First-principles data

Crystal & System & Theory & Remark & Transition state (TS) energy with the non-interacting neutral passivated defect and H2O gas molecule as the reference [eV] \\
\hline
a Si dangling bond (backed by three Si) near the interface of HfO2 on Si(001) & 0.6 Å into the Si from interface 1, the upper (001) face of Si against HfO2, total charge 0, reaction: Si-F + H2O → Si-OH + HF & HISS & one path at one site in one model; the bonds that change differ from those named; an end point may not be fully relaxed; more than one step, with one saddle converged; not checked against measurements & 0.92 \\